Calculated properties

Calculations on the transition state of the gas-phase oxidative addition Rh(C2H4)2(acac) + H2 → RhH2(C2H4)2(acac) (singlet path; acac: acetylacetonate) with ωB97X-D3(BJ) yield an imaginary frequency magnitude of 704 1/cm and a Hirshfeld group charge Q of the atoms originating from the first reactant of 0.04 e.